Computed values

Formula & Space group & Functional & Remark & Magnetization M [μ_B/atom] \\
\hline
hexagonal Cs$_{2}$ZrI$_{6}$ & P6$_{3}$mc & r²SCAN+rVV10 & - & 0.00 \\
YbAg8 & I4/mmm & DFT (r2SCAN) & - & 0.00 \\
rhombohedral Ba$_{2}$PbHfO$_{6}$ & R$\bar{3}$ & hybrid DFT (HSE06) & - & 0.00 \\
tetragonal ordered CuTe$_{0.5}$Se$_{0.5}$ & P4mm & r²SCAN+rVV10 & - & 0.00 \\
LaPdSnH2 & P63/mmc & r²SCAN+rVV10 & - & 0.00 \\
trigonal TiNb$_{16}$Cu & P$\bar{3}$1m & DFT (r2SCAN) & the magnetic order is undecided & 0.06 \\
rhombohedral Li$_{7}$BiO$_{6}$ & R3 & DFT (r2SCAN) & - & 0.00 \\
trigonal Cs$_{2}$ZrF$_{6}$ & P$\bar{3}$m1 & r²SCAN+rVV10 & - & 0.00 \\